Calculated properties

Within r2SCAN, Ag₂La₂Zn₃ [C2/m] is found to have a field gradient Vzz (La) of 8.72 ×10²¹ V/m², a field gradient's asymmetry (La) of 0.16, a quadrupole coupling size (La) of 43.4 MHz, a highest NQR line (La) of 9.28 MHz, a field gradient Vzz (Ag) of -7.31 ×10²¹ V/m² and a field gradient's asymmetry (Ag) of 0.80.